With PBE, we obtain for MoWSi4 (#65) a bulk modulus B of 210 GPa.
With MACE-MPA-0 (machine-learned potential), we obtain for In6ZrSr (#123) a bulk modulus B of 53 GPa.
With PET-OMat-S (machine-learned potential), we obtain for Co6TiSi6 (#191) a bulk modulus B of 204 GPa.
Calculations on Pt3PdAs8 (#148) with PET-OMAD-S (machine-learned potential) yield a bulk modulus B of 136 GPa.
Calculations on ZrGe2Si3N8 (C2/m) with MACE-MPA-0 (machine-learned potential) yield a bulk modulus B of 221 GPa.
Calculations on SiGe2C5 (#121) with GFN1-xTB (tight binding) yield a bulk modulus B of 230 GPa.
Calculations on AlScSb2 (#160) with PET-OMAD-S (machine-learned potential) yield a bulk modulus B of 46 GPa.
Calculations on BePdF6 (R-3) with PBE yield a bulk modulus B of 56 GPa.
With PBEsol, we obtain for Ga3PAsSb (P3m1) a bulk modulus B of 65 GPa.
Calculations on Al2AsSb (#156) with PBEsol yield a bulk modulus B of 61 GPa.
With PBE, we obtain for Al2GaInSb4 (#121) a bulk modulus B of 46 GPa.
With PBEsol, we obtain for As3N5 (#44) a bulk modulus B of 91 GPa.
With PBE, we obtain for InZrN2 (#123) a bulk modulus B of 185 GPa.
Calculations on AgHg3Li12 (Pm-3m) with SevenNet-l3i5 (machine-learned potential) yield a bulk modulus B of 21 GPa.
Calculations on AlGaLu2O6 (#12) with SevenNet-0 (machine-learned potential) yield a bulk modulus B of 165 GPa.
Calculations on W2Ta2O11 (#166) with PBE+D3(BJ) yield a bulk modulus B of 52 GPa.
With SevenNet-0+D3(BJ) (machine-learned potential), we obtain for TiSi6C7 (#160) a bulk modulus B of 215 GPa.
With MACE-MPA-0 (machine-learned potential), we obtain for TiNiSi2 (P4/mmm) a bulk modulus B of 187 GPa.
With AM05, we obtain for InAlN2 (#115) a bulk modulus B of 165 GPa.
Calculations on Ac3La (#221) with PET-OMat-S (machine-learned potential) yield a bulk modulus B of 23 GPa.
With r2SCAN+rVV10, we obtain for SnGeSeS (Pm) a bulk modulus B of 31 GPa.
With PBEsol, we obtain for InScO3 (#148) a bulk modulus B of 177 GPa.
Calculations on SnSiO4 (Cmmm) with MACE-MPA-0 (machine-learned potential) yield a bulk modulus B of 227 GPa.
Calculations on TiMgB4 (#191) with PET-MAD-S 1.6 (machine-learned potential) yield a bulk modulus B of 151 GPa.
With PBE, we obtain for Sn2TeSe (P4/mmm) a bulk modulus B of 45 GPa.
Calculations on Li2NbBiO6 (R-3) with r2SCAN yield a bulk modulus B of 136 GPa.
Calculations on Si4GeC3 (#215) with PBE yield a bulk modulus B of 153 GPa.
Calculations on magnesium hafnate (MgHfO3) (#12) with MACE-MPA-0 (machine-learned potential) yield a bulk modulus B of 127 GPa.
Calculations on Cd5S2Se2Te (#119) with MACE-MPA-0 (machine-learned potential) yield a bulk modulus B of 43 GPa.
Calculations on TaVO4 (#31) with SevenNet-l3i5 (machine-learned potential) yield a bulk modulus B of 167 GPa.
Calculations on Al2Y5LaO12 (#8) with SevenNet-0 (machine-learned potential) yield a bulk modulus B of 130 GPa.
Calculations on IrAlNb6 (#200) with PW91 yield a bulk modulus B of 192 GPa.